hydroxylated α-cristobalite SiO2(101) (single silanols, 4.9 OH/nm²), band of the bend of OH bonded to Si (mixed with the motion of the slab's own bonds; Si-O stretch of OH bonded to Si; 2 modes per cell) at the reacting site before the step O-HfCl3* + H2O → O-HfCl2(OH)* + HCl (earlier: HfCl4 binds at O-H and loses Cl as HCl), A_cell = 1.6 nm²; rev-vdW-DF2 (remark: such values missed their lab check in r2SCAN+rVV10; less sure, as it couples to atoms that were held); harmonic freq. (intensity-weighted avg.): 848 1/cm